Computed values

francisite-type BiCu3O2(SeO3)2I by r²SCAN+rVV10 => rms displacement at 298 K (O, a) 0.123 Å, rms displacement at 298 K (O, b) 0.115 Å, rms displacement at 298 K (O, c) 0.108 Å
Mn3SiO4F2 [Pnma] by r²SCAN+U => rms displacement at 298 K (Mn, a) 0.084 Å, rms displacement at 298 K (Mn, b) 0.084 Å, rms displacement at 298 K (Mn, c) 0.086 Å, rms displacement at 298 K (Si, a) 0.077 Å, rms displacement at 298 K (Si, b) 0.073 Å, rms displacement at 298 K (Si, c) 0.064 Å
NaBaBO3 [C2/m] by r²SCAN => rms displacement at 298 K (Na, a) 0.105 Å, rms displacement at 298 K (Na, b) 0.109 Å, rms displacement at 298 K (Na, c) 0.120 Å, rms displacement at 298 K (Ba, a) 0.080 Å, rms displacement at 298 K (Ba, b) 0.089 Å, rms displacement at 298 K (Ba, c) 0.100 Å
Zn2MnTa2O8 [C2/c] by r²SCAN+U => rms displacement at 298 K (Ta, a) 0.068 Å, rms displacement at 298 K (Ta, b) 0.066 Å, rms displacement at 298 K (Ta, c) 0.061 Å, rms displacement at 298 K (O, a) 0.087 Å, rms displacement at 298 K (O, b) 0.081 Å, rms displacement at 298 K (O, c) 0.080 Å